Calculated properties

[r2SCAN+rVV10] hydroxylated monoclinic HfO2(-111) surface (2.3 terminal OH/nm², 2.3 bridging OH/nm²), surface Hf atom (bonded to 6 O, and to Si of the adsorbate; 1.8 Å below the adsorbate-free surface's top heavy atom) beside intact adsorbed SiF2, coverage 0.76 per nm²: d_min(Hf–O) = 2.07 angstrom, longest Hf–O bond = 2.26 angstrom, Hf(surface)-Si(adsorbate) bond distance = 2.82 angstrom